First-principles data

An O atom (bonded to 2 Ga and 1 Zn; 3.06 Å from the defect) at an O vacancy with one H 2.2 Å away (charge -1; as H on metal; the missing O was bonded to 2 Ga and 1 Zn; the metals nearest to the vacant site are Ga at 1.6 Å, Ga at 1.7 Å, Zn at 2.4 Å, Ga at 3.0 Å and Ga at 3.1 Å) in amorphous Ga-Zn-O with Ga:Zn = 5:1 was studied in r2SCAN meta-GGA (remark: such values missed their lab check; a learned potential made the glass; metals trap two of the electrons), where its ¹⁷O quadrupolar coupling constant C_Q equals 6.25 MHz and its electric field gradient asymmetry parameter equals 0.39.
Within HSE06 on r2SCAN geometries, an O atom (bonded to 1 In and 2 Ga; 2.56 Å from the defect) at interstitial H (charge -1; as H on metal; nearest metals Ga at 1.9 Å, In at 1.9 Å, Ga at 3.0 Å, Ga at 3.2 Å and Ga at 3.3 Å) in amorphous mixed oxide of indium, gallium and zinc in the atomic proportions 2:3:1 (remark: such values missed their lab check; a learned potential made the glass; usually not the lowest form at this charge) is found to have a ¹⁷O quadrupolar coupling constant C_Q of 5.14 MHz.
Within HSE06 on r2SCAN geometries, an O atom (bonded to 2 In and 2 Ga; 2.32 Å from the defect) at an O vacancy (charge +2; the missing O was bonded to 2 In and 2 Ga; nearest metals In at 1.8 Å, Ga at 2.1 Å, In at 2.2 Å, Ga at 2.6 Å and Ga at 3.4 Å) in amorphous In-Ga-O with In:Ga = 2:1 (remark: such values missed their lab check; a learned potential made the glass; includes a lasting rearrangement of the glass) is found to have a ¹⁷O quadrupolar coupling constant C_Q of 1.84 MHz.
Within r2SCAN meta-GGA, an O atom (bonded to 1 In, 1 Ga and 1 Zn; 3.29 Å from the defect) at an O vacancy holding one H (charge -1; as H on metal; the missing O was bonded to 1 In and 2 Ga; nearest metals Ga at 1.8 Å, Ga at 2.0 Å, In at 2.5 Å, Zn at 3.3 Å and Ga at 3.4 Å) in amorphous In-Ga-Zn oxide (In:Ga:Zn = 1:4:1) (remark: such values missed their lab check; a learned potential made the glass; it may ionize in a larger cell; metals trap two of the electrons, and in HSE06 such forms are almost never as stable as charge +1; the sign means little, as η is near 1) is found to have a ¹⁷O quadrupolar coupling constant C_Q of -5.11 MHz and an electric field gradient asymmetry parameter of 0.90.
Within r2SCAN with semicore states, an O atom (bonded to 2 In and 1 Zn at 1.88 to 2.13 Å) in amorphous In-Zn-O with In:Zn = 1:2 (quenched, defect-free, sample ID 4) (remark: such values missed their lab check; a learned potential made the glass) is found to have a ¹⁷O quadrupolar coupling constant C_Q of 2.65 MHz.
An O atom (bonded to 3 Ga; 2.92 Å from the defect) at an O vacancy holding one H (charge +1; as H on metal; the missing O was bonded to 3 Ga; nearest metals Ga at 1.7 Å, Ga at 2.1 Å, Ga at 2.2 Å, Ga at 3.4 Å and Ga at 3.6 Å) in amorphous In-Ga-O with In:Ga = 1:5 was studied in LAK on r2SCAN geometries (remark: such values missed their lab check; a learned potential made the glass; the structure isn't a minimum in HSE06), where its ¹⁷O quadrupolar coupling constant C_Q equals 5.94 MHz.
Within r2SCAN with semicore states, an O atom (bonded to 1 In and 2 Zn at 1.82 to 2.14 Å) in amorphous mixed oxide of indium, gallium and zinc in the atomic proportions 1:1:2 (quenched, defect-free, sample ID 8) (remark: such values missed their lab check; a learned potential made the glass) is found to have a ¹⁷O quadrupolar coupling constant C_Q of 3.83 MHz.
An O atom (bonded to 1 In, 1 Ga and 2 Zn at 1.90 to 2.18 Å) in amorphous mixed oxide of indium, gallium and zinc in the atomic proportions 3:2:1 (quenched, defect-free, sample ID 7) was studied in LAK on r2SCAN geometries (remark: such values missed their lab check; a learned potential made the glass), where its ¹⁷O quadrupolar coupling constant C_Q equals 1.48 MHz.
Within r2SCAN meta-GGA, an O atom (bonded to 1 Ga and 2 Zn; 3.11 Å from the defect) at an O vacancy with one H 4.0 Å away (charge -1; as H on metal; the missing O was bonded to 2 Ga and 2 Zn; the metals nearest to the vacant site are Ga at 1.3 Å, Zn at 1.8 Å, Zn at 2.1 Å, Zn at 3.2 Å and Zn at 3.4 Å) in amorphous Ga-Zn oxide (Ga:Zn = 1:1) (remark: such values missed their lab check; a learned potential made the glass; metals trap two of the electrons) is found to have a ¹⁷O quadrupolar coupling constant C_Q of 4.64 MHz and an electric field gradient asymmetry parameter of 0.84.
An O atom (bonded to 4 In; 3.62 Å from the defect) at an O vacancy holding one H (charge -1; as H on metal; the missing O was bonded to 3 In; nearest metals In at 1.7 Å, In at 1.9 Å, In at 2.2 Å, In at 3.3 Å and In at 3.7 Å) in amorphous In-Zn oxide (In:Zn = 2:1) was studied in r2SCAN meta-GGA (remark: such values missed their lab check; a learned potential made the glass; it may ionize in a larger cell; metals trap two of the electrons, and in HSE06 such forms are almost never as stable as charge +1), where its ¹⁷O quadrupolar coupling constant C_Q equals 2.15 MHz and its electric field gradient asymmetry parameter equals 0.54.
Within LAK on r2SCAN geometries, an O atom (bonded to 1 In and 2 Ga; 2.64 Å from the defect) at an O vacancy with one H 3.7 Å away (charge +1; as H on metal; the missing O was bonded to 3 In and 2 Zn; the metals nearest to the vacant site are Zn at 2.2 Å, In at 2.2 Å, In at 2.3 Å, In at 2.5 Å and Zn at 2.5 Å) in amorphous mixed oxide of indium, gallium and zinc in the atomic proportions 2:1:3 (remark: such values missed their lab check; a learned potential made the glass) is found to have a ¹⁷O quadrupolar coupling constant C_Q of 4.70 MHz.
An O atom (bonded to 4 In; 3.31 Å from the defect) at an O vacancy (charge +2; the missing O was bonded to 2 In and 1 Ga; nearest metals Ga at 2.2 Å, In at 2.3 Å, In at 2.4 Å, Zn at 3.0 Å and In at 3.0 Å) in amorphous mixed oxide of indium, gallium and zinc in the atomic proportions 4:1:1 was studied in LAK on r2SCAN geometries (remark: such values missed their lab check; a learned potential made the glass; includes a lasting rearrangement of the glass), where its ¹⁷O quadrupolar coupling constant C_Q equals -2.05 MHz.
Within HSE06 on r2SCAN geometries, an O atom (bonded to 2 Ga and 1 Zn; 3.33 Å from the defect) at interstitial H (charge +1; as a hydroxyl; nearest metals Ga at 2.3 Å, Ga at 2.6 Å, Ga at 2.7 Å, Ga at 3.1 Å and Ga at 3.3 Å) in amorphous Ga-Zn-O with Ga:Zn = 2:1 (remark: such values missed their lab check; a learned potential made the glass; includes a lasting rearrangement of the glass) is found to have a ¹⁷O quadrupolar coupling constant C_Q of 6.19 MHz.
An O atom (bonded to 4 In; 3.07 Å from the defect) at an O vacancy holding one H (charge +1; as H on metal; the missing O was bonded to 2 In, 1 Ga and 1 Zn; nearest metals Ga at 1.8 Å, Zn at 2.3 Å, In at 2.6 Å, In at 2.9 Å and In at 3.1 Å) in amorphous mixed oxide of indium, gallium and zinc in the atomic proportions 3:1:1 was studied in HSE06 on r2SCAN geometries (remark: such values missed their lab check; a learned potential made the glass), where its ¹⁷O quadrupolar coupling constant C_Q equals 2.63 MHz.
An O atom (bonded to 3 Ga; 3.00 Å from the defect) at an O vacancy holding one H (charge +1; as H on metal; the missing O was bonded to 1 In and 2 Ga; nearest metals Ga at 1.9 Å, In at 2.3 Å, Ga at 2.5 Å, Ga at 2.8 Å and Ga at 3.5 Å) in amorphous In-Ga-O with In:Ga = 1:2 was studied in HSE06 on r2SCAN geometries (remark: such values missed their lab check; a learned potential made the glass), where its ¹⁷O quadrupolar coupling constant C_Q equals 5.98 MHz.
Within HSE06 on r2SCAN geometries, an O atom (bonded to 3 In and 1 Ga; 2.80 Å from the defect) at an O vacancy with one H 3.3 Å away (charge -1; as H on metal; the missing O was bonded to 2 Ga and 1 Zn; the metals nearest to the vacant site are Ga at 1.6 Å, In at 2.0 Å, Ga at 2.2 Å, Zn at 3.3 Å and In at 3.7 Å) in amorphous mixed oxide of indium, gallium and zinc in the atomic proportions 10:1:1 (remark: such values missed their lab check; a learned potential made the glass; it may ionize in a larger cell; metals trap two of the electrons, and in HSE06 such forms are almost never as stable as charge +1; includes a lasting rearrangement of the glass) is found to have a ¹⁷O quadrupolar coupling constant C_Q of -2.96 MHz.
Within LAK on r2SCAN geometries, an O atom (bonded to 3 In at 2.08 to 2.20 Å) in amorphous In-Zn-O with In:Zn = 5:1 (quenched, defect-free, sample ID 7) (remark: such values missed their lab check; a learned potential made the glass) is found to have a ¹⁷O quadrupolar coupling constant C_Q of 3.02 MHz.
An O atom (bonded to 1 In, 1 Ga and 1 Zn; 4.00 Å from the defect) at an O vacancy holding two H (charge 0; as two H on metals; the missing O was bonded to 1 Ga and 3 Zn; nearest metals Ga at 1.6 Å, Zn at 2.1 Å, Zn at 2.2 Å, Zn at 2.7 Å and Zn at 3.4 Å) in amorphous mixed oxide of indium, gallium and zinc in the atomic proportions 1:3:6 was studied in r2SCAN meta-GGA (remark: such values missed their lab check; a learned potential made the glass), where its ¹⁷O quadrupolar coupling constant C_Q equals 4.02 MHz and its electric field gradient asymmetry parameter equals 0.02.
Within LAK on r2SCAN geometries, an O atom (bonded to 3 In at 2.04 to 2.21 Å) in amorphous In-Ga-O with In:Ga = 3:1 (quenched, defect-free, sample ID 5) (remark: such values missed their lab check; a learned potential made the glass; the sign means little, as η is near 1) is found to have a ¹⁷O quadrupolar coupling constant C_Q of -4.08 MHz.
An O atom (bonded to 1 In and 2 Ga at 1.87 to 2.21 Å) in non-crystalline InGaZnO₄ formed by cooling at 3 kelvin per picosecond (quenched, defect-free, sample ID 6) was studied in r2SCAN with semicore states (remark: such values missed their lab check; a learned potential made the glass), where its ¹⁷O quadrupolar coupling constant C_Q equals 2.88 MHz.
Within HSE06 on r2SCAN geometries, an O atom (bonded to 4 Zn; 2.74 Å from the defect) at interstitial H (charge -1; as H on metal; nearest metals Zn at 1.6 Å, Zn at 1.7 Å, Zn at 2.4 Å, Zn at 2.4 Å and Zn at 3.0 Å) in amorphous Ga-Zn-O with Ga:Zn = 1:5 (remark: such values missed their lab check; a learned potential made the glass; usually not the lowest form at this charge) is found to have a ¹⁷O quadrupolar coupling constant C_Q of -2.48 MHz.
An O atom (bonded to 3 Ga; 3.82 Å from the defect) at an O vacancy with one H 2.4 Å away (charge -1; as H on metal; the missing O was bonded to 4 Ga; the metals nearest to the vacant site are Ga at 1.2 Å, Ga at 1.5 Å, Ga at 3.2 Å, Ga at 3.4 Å and Ga at 3.4 Å) in a-Ga₂O₃ was studied in LAK on r2SCAN geometries (remark: such values missed their lab check; a learned potential made the glass; metals trap two of the electrons), where its ¹⁷O quadrupolar coupling constant C_Q equals 5.31 MHz.
Within HSE06 on r2SCAN geometries, an O atom (bonded to 2 In and 1 Ga; 2.89 Å from the defect) at interstitial H (charge -1; as a hydroxyl; nearest metals In at 2.7 Å, In at 2.9 Å, Ga at 3.1 Å, Ga at 3.2 Å and In at 3.2 Å) in amorphous In-Ga-Zn oxide (In:Ga:Zn = 1:2:1) (remark: such values missed their lab check; a learned potential made the glass; metals trap two of the electrons, and in HSE06 such forms are almost never as stable as charge +1; includes a lasting rearrangement of the glass) is found to have a ¹⁷O quadrupolar coupling constant C_Q of 5.82 MHz.
An O atom (bonded to 1 Ga and 3 Zn; 2.89 Å from the defect) at an O vacancy holding two H (charge +2; as one H on metal and a hydroxyl; the missing O was bonded to 4 Zn; nearest metals Zn at 1.8 Å, Zn at 1.9 Å, Zn at 2.1 Å, Zn at 2.4 Å and Zn at 3.4 Å) in amorphous Ga-Zn oxide (Ga:Zn = 1:2) was studied in r2SCAN meta-GGA (remark: such values missed their lab check; a learned potential made the glass), where its ¹⁷O quadrupolar coupling constant C_Q equals 3.69 MHz and its electric field gradient asymmetry parameter equals 0.33.